formula  system  theory  remark  result
elementary step *HCOOH → *CHOH + *O on Ru(0001) in the presence of 1.9 adsorbed MeCp per nm²  1.59 nm² cell  harmonic transition-state theory on r²SCAN+rVV10//rev-vdW-DF2  the same calculation in rev-vdW-DF2 missed its lab check on clean surfaces' barriers  log10(k$_1$/s⁻¹), forward step, T = 200 °C 4.7; log10(k$_1$/s⁻¹), forward step, T = 300 °C 6.0; log10(k$_1$/s⁻¹), forward step, T = 400 °C 6.9
the reaction CHCCCHO* → CHCCCO* + H* on Ir(100)  -  harmonic transition-state theory on r²SCAN+rVV10//rev-vdW-DF2  the same calculation in rev-vdW-DF2 missed its lab check on barriers  log10(k$_1$/s⁻¹), forward step, T = 200 °C 6.8; log10(k$_1$/s⁻¹), forward step, T = 300 °C 8.1; log10(k$_1$/s⁻¹), forward step, T = 400 °C 8.9; log10 of the reverse rate constant in s⁻¹ at 300 °C, per site at unit coverages 5.1